Simulation summary

* Tl4SbBr7 (C2/m): r2SCAN+rVV10 thallium 6s occupation number per atom 2.0, normalized first moment of the occupied Tl 6s projected density of states about the VBM -4.10 eV, thallium 6p occupation number per atom 0.8, antimony 5s occupation number per atom 1.9, normalized first moment of the occupied Sb 5s projected density of states about the VBM -7.98 eV, antimony 5p occupation number per atom 2.2
* Ba2NF (P-3m1): DFT-r2SCAN heat of formation -2.0 eV per atom